Calculated properties

BaInBO3F2 (space group P-62c, no. 190) | GGA-PBEsol | elastic modulus C33: 87.89 GPa | elastic modulus C44: 31.81 GPa
LaLuO2S (space group P3m1, no. 156) | GGA-PBE | elastic modulus C33: 31.55 GPa | elastic modulus C44: 10.36 GPa | Poisson's ratio (Voigt–Reuss–Hill average): 0.320 | polycrystalline longitudinal sound velocity: 3.260 km/s | aggregate shear-wave velocity V_S: 1.678 km/s | Θ_D (elastic): 199.8 K